a 5-atom Rh cluster on TiN(111), with a full layer of O in the places of the next N, and H on one O in three
functional: r²SCAN+rVV10
remark: an idealized termination; this method missed its lab check; reactions weren't searched for, so a lower one may exist
energy of a form that breaks surface bonds, relative to the lowest intact form: -1.63 eV

a 6-atom Mo cluster on α-cristobalite SiO2(101) with 4.9 Si-H per nm²
functional: r²SCAN+rVV10
remark: this method missed its lab check; reactions weren't searched for, so a lower one may exist
energy of a form that breaks surface bonds, relative to the lowest intact form: -3.39 eV